transition-state theory on HSE06-D3(BJ)//r²SCAN+rVV10 predicts that the reaction Hf(NMe2)4 → HfC8H24N4(H)* (in which the surface's O-H bond parts, with what it took from the surface in brackets; Hf(NMe2)4 = tetrakis(dimethylamido)hafnium) at a full inhibitor layer of p-toluidine (bound by toluidine + OH* → C7H8N* + H2O; 4.2 per nm²) on a-HfO2 with a surface OH coverage of 6.7 per nm² (A = 1.19 nm², P = 10 Pa) (remark: not checked against measurements; a higher saddle may lie on the way; one patch of a glass that a learned potential made; with estimated vibrations) has an Arrhenius activation energy Ea with the adsorbed state as initial state, T = 250 °C of 3.23 eV, a log k (base 10, k in s⁻¹) for the surface reaction from the adsorbed state at 250 °C of -21.2 and a log10(forward TOF / s⁻¹) at 250 °C, without the back reaction of -30.5.